Simulation summary

* Al2Mg3O6 (R3m, No. 160): rigid-ion Morse (force field) bulk elastic modulus 172 GPa
* cubic CuLaO3: PBEsol bulk elastic modulus 193 GPa
* AuOs2Y3 (P4/mmm, No. 123): PET-OMat-S (machine-learned potential) bulk elastic modulus 101 GPa
* Zr4Si4Te2SeS (Ama2): MACE-MPA-0 (machine-learned potential) (remark: doubtful: it relaxed to a cell whose proportions differ from the given one's by over 8%) bulk elastic modulus 72 GPa
* Cd2Te7Zn5 (R3m, No. 160): PET-OMAD-S (machine-learned potential) bulk elastic modulus 46 GPa
* Al5GaInN7 (R3m, No. 160): r2SCAN bulk elastic modulus 195 GPa
* AuSbSn (P3m1, No. 156): PET-OMAD-S (machine-learned potential) bulk elastic modulus 57 GPa
* IrMoScTa (F-43m, No. 216), at the lattice parameters of TiTaMoIr: HSE06 bulk elastic modulus 266 GPa
* AgAuIr4Y6 (I4/mmm, No. 139), at the lattice parameters of Y6Cu4AgAu: r2SCAN bulk elastic modulus 99 GPa
* SSeTeZn3 (Imm2, No. 44): Stillinger-Weber (force field) bulk elastic modulus 86 GPa
* AgCu4Nb (F-43m, No. 216): LDA bulk elastic modulus 208 GPa
* MgPbSeTe (Pmm2, No. 25): PBEsol bulk elastic modulus 35 GPa
* AuPt9Sn2 (P4/mmm, No. 123): PET-OMat-S (machine-learned potential) bulk elastic modulus 196 GPa
* MnTi4 (I4/m, No. 87): HSE06 bulk elastic modulus 140 GPa
* BiOS (I4/mmm, No. 139): PBEsol bulk elastic modulus 80 GPa
* AgPd7 (Fm-3m, No. 225): r2SCAN bulk elastic modulus 172 GPa
* Fe2MgPd9 (I4/mmm, No. 139), I4/mmm atomic arrangement with 67% mixed pairs: EAM (force field) bulk elastic modulus 178 GPa
* H5IrSr2 (I4mm, No. 107): PBEsol bulk elastic modulus 46 GPa
* FeNb8 (Fmmm, No. 69): MACE-MPA-0 (machine-learned potential) bulk elastic modulus 181 GPa
* Ge4Sc8Se3Te (R-3m, No. 166), at the lattice parameters of Sc8Si4TeSe3: r2SCAN (remark: doubtful: differences from other cells or methods may come from unequal k-meshes, smearings or other settings) bulk elastic modulus 80 GPa
* YPdP (P-6m2): PBEsol bulk elastic modulus 126 GPa
* Mg2NiCu3 (R-3m): PET-OMat-S (machine-learned potential) bulk elastic modulus 100 GPa
* Mn3Cu2IrSi6 (C2/m): PBEsol bulk elastic modulus 214 GPa
* SrAl2S4 (strontium thioaluminate) (I422, No. 97): PET-MAD-S 1.6 (machine-learned potential) bulk elastic modulus 41 GPa
* ordered Sn0.25Si0.75O2 (C2, No. 5): PBEsol bulk elastic modulus 10 GPa
* FeNi9Ti2 (P4/mmm, No. 123): EAM (force field) bulk elastic modulus 149 GPa
* AuCu2Sn4 (C2/m): PET-OMAD-S (machine-learned potential) bulk elastic modulus 76 GPa
* Zr3VC3N (R3m): PBEsol bulk elastic modulus 258 GPa
* Ba2PbSrTe4 (P2/m, No. 10): SevenNet-l3i5 (machine-learned potential) bulk elastic modulus 29 GPa
* Pd7Ta (Fm-3m, No. 225): PET-MAD-S 1.6 (machine-learned potential) bulk elastic modulus 183 GPa
* Pb2S3SeSn2 (Cmmm, No. 65): MACE-MPA-0 (machine-learned potential) bulk elastic modulus 51 GPa
* CLiNi3 (Pm-3m, No. 221): SevenNet-l3i5 (machine-learned potential) bulk elastic modulus 167 GPa